[HSE06 ΔSCF on r2SCAN+rVV10 geometries] amorphous SiO₂ surface with OH at an areal density of 4.1 nm⁻², Cl atom (bonded to In; one of 2 alike) of intact adsorbed InCl3, coverage 0.69 per nm² (remark: not checked against measurements; one small patch, and a learned potential made the glass; the surface is metastable, as it has a lower form): core-level Cl 2p3/2 binding-energy shift (relative to Cl bonded to In in gaseous InCl3) = -1.25 eV